compound & system & theory & remark & result \\
\hline
I-doped Ru(10-10) (one substitutional dopant, site 3.0 Å below the surface) & - & RPBE on rescaled rev-vdW-DF2 geometries & the same calculation in rev-vdW-DF2 missed its lab check on pure metals & substitution energy of I for Ru (I referenced to gas-phase HI minus ½ H$_2$, Ru to solid Ru) 4.37 eV; energy of segregation from the corresponding site 4.6 Å deep to this site (negative if favorable) 0.13 eV \\
one Ti atom in Rh(100) (substitutional site, top surface layer) & - & BEEF-vdW on rescaled rev-vdW-DF2 geometries & the same calculation in rev-vdW-DF2 missed its lab check on pure metals & substitution energy E$_{sub}$ (Ti on the Rh site, elemental solid reference states) -1.92 eV; energy of segregation from the corresponding site 3.7 Å deep to this site (negative if favorable) 0.27 eV \\
one Cl-for-Al substitution 2.9 Å deep in NiAl(100) with Al termination & - & rev-vdW-DF2 & this method missed its lab check on pure metals; the clean slab may be magnetic; run without spin, though it may be magnetic & substitution energy of Cl for Al (Cl referenced to gas-phase HCl minus ½ H$_2$, Al to solid Al) 3.87 eV \\
one arsenic atom incorporated on the silicon sublattice in the outermost plane of the silicon-terminated (111) face of NiSi$_2$ & - & BEEF-vdW on rescaled rev-vdW-DF2 geometries & the same calculation in rev-vdW-DF2 missed its lab check on pure metals & substitution energy of As for Si (As referenced to gas-phase AsH$_3$ minus 3/2 H$_2$, Si to solid Si) -1.01 eV; energy of segregation from the corresponding site 4.6 Å deep to this site (negative if favorable) -1.13 eV \\
Ni in place of one Al atom 4.7 Å below the Al(111) surface & - & RPBE on rescaled rev-vdW-DF2 geometries & the same calculation in rev-vdW-DF2 missed its lab check on pure metals & energy of substituting an atom from ferromagnetic solid nickel for aluminum, with the removed atom going to solid aluminum -0.75 eV \\
Zn substituting for one Sc atom at a depth of 0.2 Å in Al/Sc-terminated Al$_3$Sc(111) & - & rev-vdW-DF2 & this method missed its lab check on pure metals & substitution energy E$_{sub}$ (Zn on the Sc site, elemental solid reference states) 1.80 eV; energy of segregation from the corresponding site 4.9 Å deep to this site (negative if favorable) -0.99 eV \\
one zinc atom incorporated on the titanium sublattice of C54-type TiSi$_2$ at 4.7 Å below the silicon-terminated (111) face & unit cell with a < b < c & BEEF-vdW on rescaled rev-vdW-DF2 geometries & the same calculation in rev-vdW-DF2 missed its lab check on pure metals; the clean surface is partly reconstructed & substitution energy E$_{sub}$ (Zn on the Ti site, elemental solid reference states) 3.44 eV \\
Mo in place of one Si atom 4.2 Å below the Si-terminated TaSi2(10-12) surface & - & RPBE on rescaled rev-vdW-DF2 geometries & the same calculation in rev-vdW-DF2 missed its lab check on pure metals & substitution energy E$_{sub}$ (Mo on the Si site, elemental solid reference states) 2.04 eV \\